a single Au adatom at a B step (with a triangular microfacet) of Zn(0001) was studied in transition-state theory on r2SCAN+rVV10 (remark: this method missed its lab check on barriers; the adatom is metastable, as it's lower once it enters or rearranges the surface; only a scale, as the barrier is under 3 kT), where its interlayer mass-transport rate per path, hopping mechanism, downward, at 25 °C equals 1.4e+11 s⁻¹, its interlayer mass-transport rate per path, hopping mechanism, downward, at 100 °C equals 2.2e+11 s⁻¹, its interlayer mass-transport rate per path, hopping mechanism, downward, at 250 °C equals 3.7e+11 s⁻¹ and its interlayer mass-transport rate per path, hopping mechanism, downward, at 400 °C equals 4.9e+11 s⁻¹. a single Ru adatom at a square-microfaceted A step of Ru(0001) whose edge has Mn in every third site was studied in transition-state theory on PBEsol (remark: the same calculation in r2SCAN+rVV10 missed its lab check on barriers; the added element's arrangement is assumed), where its interlayer mass-transport rate per path, hopping mechanism, downward, at 25 °C equals 0.00017 s⁻¹, its interlayer mass-transport rate per path, hopping mechanism, downward, at 100 °C equals 0.29 s⁻¹, its interlayer mass-transport rate per path, hopping mechanism, downward, at 250 °C equals 1500 s⁻¹ and its interlayer mass-transport rate per path, hopping mechanism, downward, at 400 °C equals 160000 s⁻¹. Within transition-state theory on r2SCAN+rVV10 with RPBE's prefactor, a single Sn adatom at a close-packed step of fcc Co(100) (remark: this method missed its lab check on barriers) is found to have an interlayer mass-transport rate per path, hopping mechanism, downward, at 25 °C of 58 s⁻¹, an interlayer mass-transport rate per path, hopping mechanism, downward, at 100 °C of 7600 s⁻¹, an interlayer mass-transport rate per path, hopping mechanism, downward, at 250 °C of 2e+06 s⁻¹ and an interlayer mass-transport rate per path, hopping mechanism, downward, at 400 °C of 4.3e+07 s⁻¹. a single Fe adatom at an A step (with a square microfacet) of Rh(111) was studied in transition-state theory on r2SCAN+rVV10 with PBEsol's prefactor (remark: this method missed its lab check on barriers; the slab's magnetism may be an artefact), where its interlayer mass-transport rate per path, hopping mechanism, downward, at 25 °C equals 1200 s⁻¹, its interlayer mass-transport rate per path, hopping mechanism, downward, at 100 °C equals 92000 s⁻¹, its interlayer mass-transport rate per path, hopping mechanism, downward, at 250 °C equals 1.3e+07 s⁻¹ and its interlayer mass-transport rate per path, hopping mechanism, downward, at 400 °C equals 2e+08 s⁻¹. Ni adatom at a close-packed W(110) step was studied in transition-state theory on r2SCAN+rVV10 (remark: this method missed its lab check on barriers; the slab's magnetism may be an artefact), where its interlayer mass-transport rate per path, hopping mechanism, downward, at 25 °C equals 0.0034 s⁻¹, its interlayer mass-transport rate per path, hopping mechanism, downward, at 100 °C equals 3.0 s⁻¹, its interlayer mass-transport rate per path, hopping mechanism, downward, at 250 °C equals 6900 s⁻¹ and its interlayer mass-transport rate per path, hopping mechanism, downward, at 400 °C equals 500000 s⁻¹. Within transition-state theory on RPBE with PBEsol's prefactor, an Hf monomer at an A step, the kind with square microfacets, on Hf(0001) (remark: the same calculation in r2SCAN+rVV10 missed its lab check on barriers; the slab's magnetism may be an artefact) is found to have an interlayer mass-transport rate per path, hopping mechanism, downward, at 25 °C of 3.5e-16 s⁻¹, an interlayer mass-transport rate per path, hopping mechanism, downward, at 100 °C of 1.2e-10 s⁻¹, an interlayer mass-transport rate per path, hopping mechanism, downward, at 250 °C of 0.00025 s⁻¹ and an interlayer mass-transport rate per path, hopping mechanism, downward, at 400 °C of 0.80 s⁻¹. Bi adatom at a close-packed Au(100) step was studied in transition-state theory on r2SCAN+rVV10 (remark: this method missed its lab check on barriers), where its interlayer mass-transport rate per path, hopping mechanism, downward, at 25 °C equals 3.9e-07 s⁻¹, its interlayer mass-transport rate per path, hopping mechanism, downward, at 100 °C equals 0.0022 s⁻¹, its interlayer mass-transport rate per path, hopping mechanism, downward, at 250 °C equals 41 s⁻¹ and its interlayer mass-transport rate per path, hopping mechanism, downward, at 400 °C equals 9500 s⁻¹.